First-principles data

| Compound | Symmetry | Theory | Result |
|---|---|---|---|
| HfMnSi | P-62m | r2SCAN | J<sub>s</sub> 0.65 T; spin polarization at the Fermi level 52 % |
| YMg3Pd4 | P4/mmm | r2SCAN | K<sub>0</sub> 99 GPa |
| Sr<sub>3</sub>Ga<sub>8</sub>Ti<sub>3</sub>O<sub>20</sub> | P-1 | r2SCAN+U | elastic modulus c<sub>11</sub> 170 GPa; elastic modulus c<sub>12</sub> 71.0 GPa; elastic modulus c<sub>13</sub> 69.9 GPa; elastic modulus c<sub>22</sub> 142 GPa; elastic modulus c<sub>23</sub> 78.2 GPa; elastic modulus c<sub>33</sub> 160 GPa |
| Bi<sub>6</sub>GaNb<sub>3</sub>O<sub>18</sub> | P1 | r2SCAN | modulus of elasticity in shear 47.5 GPa; tensile modulus 118 GPa; Poisson's ratio 0.24; mass per unit volume 8.24 g/cm3; bulk modulus under hydrostatic loading 74.6 GPa; universal anisotropy index A^U 0.72 |
| Y4Ru3Cu | P4/mmm | r2SCAN | volume 19.8 Å³ per atom |
| triclinic SmBO<sub>3</sub> | - | r2SCAN | elastic modulus c<sub>44</sub> 37.7 GPa; elastic modulus c<sub>55</sub> 63.2 GPa; elastic modulus c<sub>66</sub> 45.2 GPa; elastic modulus c<sub>14</sub> -0.1 GPa; elastic modulus c<sub>15</sub> -45.9 GPa; elastic modulus c<sub>16</sub> -49.5 GPa |
| Ti<sub>2</sub>Co<sub>2</sub>Ga | P4/mbm | r2SCAN | heat of formation -0.33 eV atom⁻¹ |
| LaGaO<sub>3</sub> | P4/mbm | r2SCAN | La 5d PDOS per atom integrated over occupied states 1.1; La 5d-band center vs. VBM (occupied states) -2.41 eV; La 4f PDOS per atom integrated over occupied states 0.2; La 4f-band center vs. VBM (occupied states) -1.41 eV; Ga 4s PDOS per atom integrated over occupied states 0.5; Ga 4s-band center vs. VBM (occupied states) -5.95 eV |
| Mg<sub>2</sub>Ni<sub>12</sub>Si<sub>7</sub> | P-6 | r2SCAN | bare conduction-electron plasma energy E<sub>p</sub> 2.74 eV; lowest plasmon energy 18.94 eV; plasmonic quality factor −ε<sub>1</sub>/ε<sub>2</sub> at 633 nm 0.19; solar absorptivity of the opaque material 40 %; luminous transmittance of a 10 nm thick film 26 %; hyperbolic bandwidth 0.00 eV |
| YAu<sub>6</sub>Ga | C2/m | r2SCAN | hyperbolic bandwidth 0.00 eV; average imaginary part of the interband relative permittivity (800–2500 nm) 51 |
| TiFeSi | P-62m | r2SCAN | principal EFG component V<sub>zz</sub> at the Ti site 0.79 ×10²¹ V/m²; Ti-site field-gradient asymmetry parameter 0.52; magnitude of the Ti quadrupole coupling constant 4.75 MHz; highest ν<sub>NQR</sub>(Ti) 0.989 MHz; principal EFG component V<sub>zz</sub> at the Fe site -1.68 ×10²¹ V/m²; Fe-site field-gradient asymmetry parameter 0.99 |
| C<sub>32</sub>H<sub>20</sub>Co<sub>2</sub>N<sub>2</sub>O<sub>8</sub> | C2/m | r2SCAN+rVV10 | volume 9.9 Å³ per atom |